Calculated properties

Q: What does r²SCAN+rVV10 give for Rh₇Te₁₀ in P-1?
A: The magnetic moment is 0.00 μB/atom.